Crystal  Symmetry  System  Theory  Remark  Result
gahnite (Al2ZnO4)  -  substitutional hafnium impurity at the aluminum site, 1-in-16 replacement  mTASK  -  calculated largest energy gap near the Fermi level 5.753 eV; calculated E_gap (HOMO-LUMO) 0.000 eV
AgNCO  No. 11  neutral missing carbon atom, 32 atoms/cell  HSE06+D3(BJ)  doubtful  calculated largest energy gap near the Fermi level 1.943 eV